DFT results

PET-MAD-S 1.6+D3(BJ) (machine-learned potential) run on Ag2CdSnTeS2Se [Cm], +2.4% uniaxial strain along [010], other dimensions held finished: strain energy = 2.732 meV/atom, longitudinal stress in uniaxial tension (+) or compression (−) = 1.384 GPa
PET-OMat-S (machine-learned potential) run on Hf2FeCo6 [No. 12], ε_biax = +3% in the (010) plane finished: strain energy = 16.98 meV/atom, average of the two in-plane principal stresses (tension taken as positive) = 6.801 GPa
Tersoff (force field) run on ST12 Ge, ε_biax = -0.5% in the (001) plane finished: strain energy = 0.364 meV/atom, average of the two in-plane principal stresses (tension taken as positive) = -0.538 GPa
DFT (r2SCAN) run on Ga5Al2P4Sb3 [No. 160], ε_biax = +2.4% in the (10-10) plane finished: strain energy = 11.56 meV/atom, average of the two in-plane principal stresses (tension taken as positive) = 3.239 GPa